First-principles data

Formula; Space group; Case; Theory; Remark; CBM depth below vacuum [eV]
In2SSe2; -; As substituting for Se (site 1 of 2) in a sheet, 1 in 8; DFT-HSE06; doubtful; 4.86
InAlN2; Pna21; (010) surface, 13.3 Å film; DFT-HSE06; -; 3.69
ScInS3; Cmc21; sheet, 1 layer; TM; -; 4.39
LaNb2O6; C2/m; (110) surface, 7.3 Å film; DFT-HSE06; -; 2.84
BeHgZn2S4; R3m; (11-20) surface, 9.4 Å film; HSE03; -; 3.77
InAl2As3; Cc; (010) surface, 18.5 Å film; r2SCAN+D4; -; 4.02
Cs₄PtO₄; C2/m; (010) face, film 6.6 angstroms in thickness; DFT-HSE06; -; 1.21
ZnMoO4; P2/c; (001) surface, 9.7 Å film; TASK; -; 4.16